First-principles data

We ran r2SCAN+rVV10 on Ba2InTiSe5 (space group Cmc21) and found that its mean Bader charge (Ba) is 1.45 e, its mean Bader charge (In) is 1.11 e, its mean Bader charge (Ti) is 1.60 e and its mean Bader charge (Se) is -1.12 e.
We ran r2SCAN on Sr₃Pt₂Au₂Ge₄ (space group Immm, orthorhombic) and found that its colour CIELAB (L*) is 75, its colour CIELAB (a*) is -7, its colour CIELAB (b*) is 7 and its colour CIELAB (C*) is 9.
We ran r2SCAN on ZrTi₂SnC (space group P4/mmm, tetragonal) and found that its formation energy is -0.66 eV/atom.
We ran r2SCAN on MgGaAlO₄ (space group P4₁22, tetragonal) and found that its shear modulus is 115 GPa, its Young's modulus is 291 GPa, its Poisson ratio is 0.26, its density is 4.52 g/cm³, its hydrostatic bulk modulus is 205 GPa and its universal anisotropy index is 0.35.